Formula & Symmetry & System & Theory & Remark & Result & experimental value \\
\hline
orthorhombic BiFeO$_3$(001) surface & - & 8.1 Å film & HSE06 hybrid DFT & not the ground state & ionization potential 5.03 eV & - \\
Nb$_6$WPt intermetallic & I4/mmm & (100) face, 9.2 Å film & DFT (PBEsol) & - & work function 4.45 eV & - \\
As1 Ni1 O2 & P1 & neutral missing oxygen atom (site 2 of 4), 32-atom cell, from the pure elements & DFT (PBEsol) & not the ground state; doubtful & defect formation energy 2.11 eV & - \\
gallium sulfide GaS & C2/m & two-dimensional structure, 2 layers & rVV10 & doubtful & hole mass (harmonic mean over directions) 2.061 m_e & - \\
magnesium beryllium selenide MgBeSe$_2$ & Cm & polonium atom occupying a selenium lattice site (next to 1 Be), 1 in 24 & PET-MAD-S 1.6 (machine-learned potential) & - & substitution energy 2.00 eV & - \\
β-Co & - & - & DFT (PBEsol) & - & net moment 1.61 μB per atom & saturation moment per atom 1.7 μB (fcc, approximate value) \\
rubidium manganese mercury chloride Rb$_2$MnHgCl$_6$ & Fm$\bar{3}$m & (100) face, 10.8 Å film & DFT-LDA & not the ground state & net moment 0.50 μB per atom & - \\
Ti$_2$Pd intermetallic & - & (101)-cut slab, about 12 Å thick, with Mg for the outermost Ti & HSE06 hybrid DFT & - & calculated band gap 0.00 eV & - \\
Al1 Cu1 Se1 Te1 & I2$_1$2$_1$2$_1$ & neutral missing tellurium atom, 32-atom cell, from the pure elements & r2SCAN meta-GGA & - & defect formation energy 3.08 eV & - \\
Pt$_2$Pd$_7$ intermetallic & P$\bar{3}$1m & (11$\bar{2}$0) face, 7.1 Å film & r2SCAN meta-GGA & - & surface energy 1.81 J/m² & - \\
TiAu$_2$ intermetallic & I4/mmm & tungsten atom occupying a gold lattice site, 1 in 18 & optPBE-vdW & doubtful: it includes the strain energy of another functional's geometry & substitution energy 1.45 eV & - \\
Mg6Rh2Pt & P-3m1 & Zn substituting for Pt, 1 in 4 & HSE06 hybrid DFT & - & substitution energy 2.33 eV & - \\
samarium thallium telluride SmTl$_9$Te$_6$ & I4/m & antimony atom occupying a tellurium lattice site (10-fold site), 16.7% Sb & DFT (PBEsol) & - & density of states within about 0.4 eV of the Fermi level 0.841 states/eV per atom; spin polarisation near the Fermi level 56.52 %; net spin moment of the cell 5.357 μB; largest spin moment on one atom 5.411 μB & - \\
Sc$_2$Pt$_2$Ga intermetallic & Immm & (100) face, 6.3 Å film & r2SCAN+SOC & - & density of states within about 0.2 eV of the Fermi level 0.738 states/eV per atom & - \\
B2 MoW & Pm$\bar{3}$m & - & DFT (PBEsol) & - & bulk modulus 302 GPa & - \\
As1 Ba1 Cu1 S4 & I$\bar{4}$ & - & PET-OMat-S (machine-learned potential) & - & elastic constant C44 12.33 GPa; Poisson's ratio (Hill average) 0.324 & - \\